Calculated properties

formula & space group & case & theory & remark & LTC at 300 K with the defect modelled as massless and altering only the interatomic force constants [W/m-K] \\
\hline
wurtzite gallium(III) nitride & P6$_3$mc & oxygen in an interstitial position (O$_{\mathrm{i}}$), charge state +1, 1 unpaired electron, free-carrier scattering neglected, defect concentration 1×10²⁰ cm⁻³, directionally averaged & HSE06 (partly with r²SCAN force constants) + T-matrix and Boltzmann transport & the same calculation in r2SCAN missed its lab check on dopants that give free carriers; the defect's scattering is probably a little low; leaves out scattering by the defect's spin or reorientation; from a small supercell, whose images affect the defect strongly & 150 \\